* amorphous-phase Ru65Mo35, generated by melt quenching: DFT (PBEsol) (remark: a learned potential made the glass) Mo–Mo distance of closest approach 2.45 Å, shortest Mo–Ru nearest-neighbor distance 2.36 Å, Ru–Ru distance of closest approach 2.38 Å